ScYO3 (P63/mmc), on the lattice of ScInO3; DFT-PBE; mean distance to the nearest neighbour 2.144 Å; mean distance from the Y site to its 5 nearest neighbours 2.106 Å
orthorhombic Y-Cr-Fe compound YCr5Fe7 (Imm2, no. 44), (001)-plane biaxial strain: +2%, cell clamped out of plane; DFT-PBEsol; mean distance to the nearest neighbour 2.351 Å; shortest distance from Cr to its first shell of neighbours 2.159 Å; longest distance from Cr to its first shell of neighbours 2.653 Å
hexagonal SbBN2 (P-6m2, no. 187), in the AlBN2 lattice; rVV10; mean distance to the nearest neighbour 1.662 Å; mean distance from the Sb site to its 3 nearest neighbours 1.662 Å
orthorhombic GeSiO4 (Cmmm, no. 65), ε = +1.5% along [100], all other strain components zero; DFT-PBEsol; mean distance to the nearest neighbour 1.820 Å; shortest distance from Si to its first shell of neighbours 1.797 Å; longest distance from Si to its first shell of neighbours 1.830 Å
HfSiO4 (Cmmm), on the lattice of TiSiO4; DFT-PBE; mean distance to the nearest neighbour 1.801 Å; mean distance from the Hf site to its 6 nearest neighbours 2.007 Å
tetragonal tin cadmium oxide (Sn5Cd3O8) (P4mm, no. 99), in the Sn5Zn3O8 lattice; rev-vdW-DF2; mean distance to the nearest neighbour 2.207 Å; mean distance from the Cd site to its 4 nearest neighbours 2.205 Å
orthorhombic zirconium titanium silicide (ZrTiSi2) (Pmn21, no. 31), (001)-plane biaxial strain: -2.4%, cell clamped out of plane; DFT-PBE; mean distance to the nearest neighbour 2.502 Å; shortest distance from Zr to its first shell of neighbours 2.676 Å; longest distance from Zr to its first shell of neighbours 2.910 Å
tetragonal ZrOS (P4/nmm, no. 129), ε = +3% along [110], all other strain components zero; DFT-PBEsol; mean distance to the nearest neighbour 2.372 Å; shortest distance from S to its first shell of neighbours 2.730 Å; longest distance from S to its first shell of neighbours 3.055 Å
trigonal cadmium zinc sulfide (CdZn2S3) (P3m1, no. 156), (0001)-plane biaxial strain: +2.4%, cell clamped out of plane; DFT-PBE; mean distance to the nearest neighbour 2.412 Å; shortest distance from S to its first shell of neighbours 2.366 Å; longest distance from S to its first shell of neighbours 2.582 Å
rhombohedral titanium aluminum oxide (TiAlO3) (R3c, no. 161), in the AlInO3 lattice; DFT (LDA); mean distance to the nearest neighbour 1.931 Å; mean distance from the Ti site to its 6 nearest neighbours 2.065 Å
cubic Cu4Cd4AsP3 (P-43m, no. 215), in the Cu4Zn4AsP3 lattice; DFT-PBE; mean distance to the nearest neighbour 2.474 Å; mean distance from the Cd site to its 10 nearest neighbours 2.718 Å
tetragonal gallium aluminum phosphide (GaAlP2) (P-4m2, no. 115), in the GaAlAs2 lattice; DFT (LDA); mean distance to the nearest neighbour 2.437 Å; mean distance from the P site to its 4 nearest neighbours 2.438 Å
rhombohedral lithium tantalum vanadium oxide (Li2TaVO6) (R3, no. 146), in the Li2TaNbO6 lattice; DFT-PBE; mean distance to the nearest neighbour 1.863 Å; mean distance from the V site to its 6 nearest neighbours 1.957 Å
orthorhombic zirconium arsenide (ZrAs2) (Pnma, no. 62), (100)-plane biaxial strain: +4.5%, cell clamped out of plane; DFT-PBE; mean distance to the nearest neighbour 2.819 Å; shortest distance from As to its first shell of neighbours 2.666 Å; longest distance from As to its first shell of neighbours 3.158 Å
NiSe, sheet, +2% biaxial strain in its plane; DFT-PBE; mean distance to the nearest neighbour 2.345 Å; height between the outermost atoms 2.490 Å; shortest distance from Ni to its first shell of neighbours 2.345 Å; longest distance from Ni to its first shell of neighbours 2.345 Å
defect chalcopyrite HgGa2Se4, (001)-plane biaxial strain: +2%, cell clamped out of plane; DFT-r2SCAN; mean distance to the nearest neighbour 2.475 Å; shortest distance from Ga to its first shell of neighbours 2.436 Å; longest distance from Ga to its first shell of neighbours 2.439 Å